crystal & case & theory & remark & result \\
\hline
clean Mo(110) surface & surface Mo atom (bonded to H and 10 Mo; 0.1 Å above the adsorbate-free surface's top heavy atom) beside intact adsorbed (3-aminopropyl)triethoxysilane, at a coverage of 0.65/nm² & RPBE ΔSCF on r2SCAN+rVV10 geometries & its lab check passed, but had no case like this & Mo 3d5/2 binding energy (referenced to the Fermi level, calibrated to one measured line) 227.67 eV; XPS chemical shift of Mo 3d5/2 from the substrate component -0.22 eV \\
second intermediate of Si-Ge bond cleavage by F⁻ in water, computed on the Si(OH)$_3$-Ge(GeH$_3$)$_3$ cluster model of SiGe & 3 further explicit waters, etchant at 1 mol/L, associative path; at this point: with the bond broken and a new group on the center & ωB97M-V/SMD//B3LYP-D4 & - & IAO-derived charge of the silicon center 1.99 e; intrinsic atomic orbital (IAO) charge of the departing germanium -0.43 e; WBI(Si–F, new bond) 0.62 \\